First-principles data

formula	space group	case	functional	remark	equilibrium activation energy of diffusion by vacancies, from its most stable site [eV]
cubic molybdenum (Mo)	Im-3m	hafnium impurity atoms dissolved	optB86b-vdW on r2SCAN geometries	the same calculation in r2SCAN missed its lab check on differences between solutes	4.08
cubic tungsten (W)	Im-3m	nickel impurity atoms dissolved	r2SCAN	this method missed its lab check on differences between solutes	5.10